r2SCAN+U gives barium copper tantalum oxide (Ba$_{3}$CuTa$_{2}$O$_{9}$) [C2/m, #12] a Curie–Weiss θ of -5.8 K.
r²SCAN gives SrCaAuAl intermetallic [Amm2, #38] a 44 component of the elastic stiffness tensor in Voigt notation of 19.1 GPa, a 55 component of the elastic stiffness tensor in Voigt notation of 17.2 GPa and a 66 component of the elastic stiffness tensor in Voigt notation of 20.0 GPa.
r²SCAN predicts that strontium lanthanum rhenium nitride (SrLaReN$_{4}$) [P2$_{1}$/m, #11] has an electric field gradient (EFG) V$_{zz}$ at strontium nuclei of -6.03 ×10²¹ V/m², an EFG asymmetry parameter η at the Sr site of 0.06, a Sr quadrupolar coupling constant C$_{Q}$ (absolute value) of 44.5 MHz, a highest Sr NQR frequency of 7.41 MHz, an electric field gradient (EFG) V$_{zz}$ at lanthanum nuclei of -12.6 ×10²¹ V/m² and an EFG asymmetry parameter η at the La site of 0.99.
r²SCAN gives Zr$_{5}$Ga intermetallic [P-62m, #189] a worst-axis ρ$_{0λ}$ of 23.6 ×10⁻¹⁶ Ω m².